According to ωB97M-V with measured sublimation enthalpies, the reaction 2 WOF4(g) + 3/2 SiH4(g) → W(s) + WO2F2(g) + 3/2 SiF4(g) + 3 H2(g) (remark: this method missed its lab check) has a ΔH_298K for the reaction of -5.50 eV.
According to ωB97M(2) with measured sublimation enthalpies and rev-vdW-DF2's formation energy of the solid, the reaction Ti(N(CH3)2)3Cp(g) + 2 SiH3Cl(g) → TiSi(s) + 3 CH3NCH2(g) + SiCl2(g) + 5/2 C2H4(g) + 2 H2(g) (remark: the same calculation in ωB97M-V missed its lab check) has a ΔH_298K for the reaction of 5.10 eV.
At the ωB97M-V with measured sublimation enthalpies level, the reaction MoO2I2(g) + 7/3 BH3(g) → Mo(s) + 1/3 BI3(g) + 2 BH2OH(g) + HI(g) (remark: this method missed its lab check) shows a ΔH_298K for the reaction of -4.48 eV.
According to CCSD(T) with measured sublimation enthalpies, the reaction Rh(EtCp)(CO)2(g) + 5/14 CH3CH(CH3)OH(g) → Rh(s) + 5/7 cyclo[C(CHCH3)CHCHCHCH](g) + 5/14 CH3C(CH2)OH(g) + 2 CH2CO(g) has a ΔH_298K for the reaction of 3.09 eV.
According to CCSD(T) with measured sublimation enthalpies, the reaction Pt(acac)2(g) + 6 H2O(g) → Pt(s) + 10 CO(g) + 13 H2(g) (acac: acetylacetonate) has a ΔH_298K for the reaction of 9.65 eV.
At the ωB97M-V with measured sublimation enthalpies level, the reaction Ni(CH2CHCH2)Cp(g) + 77/10 O2(g) → Ni(s) + 37/5 CO2(g) + 3/5 CO(g) + 5 H2(g) (remark: this method missed its lab check) shows a ΔH_298K for the reaction of -33.09 eV.
At the CCSD(T) with measured sublimation enthalpies and rev-vdW-DF2's formation energy of the solid level, the reaction 3 Al(C2H5)3(g) + 2 NiCp(NO)(g) → Ni2Al3(s) + 2 CH2CHCHCH2(g) + 6 C2H4(g) + 3 C2H6(g) + 2 CO(g) + 1/2 H2(g) + N2(g) shows a ΔH_298K for the reaction of -3.63 eV.
At the ωB97M(2) with measured sublimation enthalpies and rev-vdW-DF2's formation energy of the solid level, the reaction Ti(CH3)2Cp2(g) + 18 SiH2Cl2(g) → TiSi2(s) + 16 SiCl2(g) + 12 CH4(g) + 4 HCl(g) (remark: the same calculation in ωB97M-V missed its lab check) shows a ΔH_298K for the reaction of 15.19 eV.